DFT results

* amorphous InGaZnO4 cooled from the melt at 270 K/ps, 9 O atoms (those within 4 Å of the defect) at an O vacancy (charge +2; the missing O was bonded to 1 In, 1 Ga and 1 Zn; nearest metals Ga at 1.7 Å, Zn at 2.4 Å, In at 2.9 Å, Zn at 3.1 Å and In at 3.6 Å): r²SCAN (remark: not checked against measurements; a learned potential made the glass; the structure isn't a minimum in HSE06; without the cell's charged background, about 0.2 eV higher per unit of positive charge) mean O 1s ΔBE (initial state, same atoms, defective minus defect-free) 0.05 eV